Simulation summary

an isolated pair of neutral Ga and Cs atoms, lowest electronic state found, spin-unrestricted
functional: scalar-relativistic r²SCAN
remark: spin-contaminated, so the true ground state's may differ
number of spin-up minus spin-down electrons with the atoms 0.35 Å apart: 0.00
number of spin-up minus spin-down electrons with the atoms 0.4 Å apart: 0.00